| crystal | system | method | remark | result |
|---|---|---|---|---|
| the reaction Mo(acac)3* → Mo(CH3C(O)CC(CH3)O)(acac)2* + H* on Mo(110) | acac: acetylacetonate | optB88-vdW//rev-vdW-DF2 | the same calculation in rev-vdW-DF2 missed its lab check | activation barrier from the adsorbed reactant 0.65 eV; energy of the transition state relative to the gas-phase reactant -5.86 eV |
| decomposition of surface-bound CCCC to 2 surface-bound C2 fragments on the Ru(0001) facet | - | RPBE//rev-vdW-DF2 | the barrier may be too low, as DFT didn't follow the whole path | activation barrier from the adsorbed reactant 1.27 eV |